{"formula": "clean Mo(110) surface after addition of 1.2 F/nm²", "case": "recoil ejection of MoF from the surface, kick along the outward normal to the group MoF as a whole with ligands that it shared with its neighbours, which has 10 Mo-Mo and 2 F-Mo bonds to the surface and whose Mo lies 1.48 Å below the highest atom, 0.84 nm² cell at 0 K", "xc": "DFT-r2SCAN", "mean length of the Mo-Mo bonds anchoring it to the surface, before the kick [Å]": 2.87, "mean length of its F–Mo bonds with the surface prior to the kick [Å]": 2.23, "intra-group Mo-F bond length in the unkicked structure [Å]": 2.32, "group Bader charge q_Bader before recoil [e]": -0.60, "pre-recoil Bader charge QB of the Mo that receives the kick [e]": 0.12, "average net atomic charge (Bader) per Mo atom bonded to it before the recoil is applied [e]": 0.03}